Calculations on the ligand transfer F* + WCl6 → Cl* + WFCl5, which hands Cl to a top Si atom (originally bonded to 3 O and 1 F) on SiO2(101) (α-cristobalite) with 4.9 F nm⁻² (1.63 nm² cell) with transition-state theory on ωB97M-V//r²SCAN+rVV10 (remark: r2SCAN+rVV10 missed its lab check on barriers) yield a log10 of the rate per empty site in s⁻¹ for gas-phase reactant at 1 Torr crossing the barrier at 150 °C of -15.8, a log10 of the rate per empty site in s⁻¹ for gas-phase reactant at 1 Torr crossing the barrier at 250 °C of -12.8, a log10 of the rate per empty site in s⁻¹ for gas-phase reactant at 1 Torr crossing the barrier at 350 °C of -10.7, a log10 of the surface reaction rate constant in s⁻¹ at 150 °C, from the adsorbed state of -8.9, a log10 of the surface reaction rate constant in s⁻¹ at 250 °C, from the adsorbed state of -5.0 and a log10 of the surface reaction rate constant in s⁻¹ at 350 °C, from the adsorbed state of -2.4.